Computed values

When the recoil ejection of H from the surface of Ge(100)-(2×1), with one OH and one H on each dimer, and every OH on the same side of the row (kick along the outward normal to the H atom, which has 1 H-O bond to the surface and is outermost, 1.28 nm² cell at 0 K) is calculated with r²SCAN molecular dynamics (remark: this method missed its lab check on differences between elements' cohesive energies), the threshold recoil energy is 5.52 eV and the ratio of the threshold recoil energy to the frozen-atom removal energy is 1.16.
When the recoil ejection of CuCl from the surface of Cu(100), with half a layer of Cl in fourfold hollows (c(2×2)) (kick along the outward normal to the group CuCl as a whole with ligands that it shared with its neighbours, which has 8 Cu-Cu, 1 Cu-Cl and 3 Cl-Cu bonds to the surface and whose Cu lies 1.66 Å below the highest atom, 1.01 nm² cell at 0 K) is calculated with r²SCAN molecular dynamics (remark: this method missed its lab check on differences between elements' cohesive energies; it probably has to squeeze past another atom; the threshold for a recoil of one of its atoms alone could be quite different), the threshold recoil energy is 6.06 eV and the ratio of the threshold recoil energy to the frozen-atom removal energy is 1.33.